First-principles data

When the reaction GeH3* → GeH2* + H* (decomposition of an adsorbed fragment; the group's H moves to a surface Si atom that is three or more bonds from its site, and its Ge atom bonds to a surface Ge atom that is two bonds from its site) at the two atoms of one dimer (Si-GeH3 and Si-H) on otherwise clean Si(001)-2×1, with one Ge atom in the nearest like top site that isn't bonded to the site (2.36 nm² cell) is calculated with HSE06-D3(BJ)//r²SCAN+rVV10 (remark: r2SCAN+rVV10 missed its lab check on barriers; a bare dimer is flat rather than buckled in some state; a lower path may exist; a spin crossing wasn't calculated; a structure isn't fully relaxed), the energy barrier is 0.79 eV and the energy barrier of the reverse step is 1.24 eV.